DFT results

Compound; Symmetry; System; Theory; Lowest Γ-point phonon frequency excluding acoustic modes (imaginary reported as negative) [cm^-1]; ⟨ε_∞⟩; Isotropically averaged refractive index n(λ → ∞)
Ba2H3Br; P-3m1, no. 164; +4.5% shear, axes [11-20] and [1-100]; r2SCAN; 67.32; 3.929; 1.982